Simulation summary

| Compound | Space group | Functional | Result |
|---|---|---|---|
| BaMnPbBi | Imm2 | vdW-DF-cx | magnetization M 0.01 Bohr magnetons per atom |
| HfZr2SiN4 | #25 | MS2 | DOS within ~0.2 eV of E_F 0.213 states/eV per atom |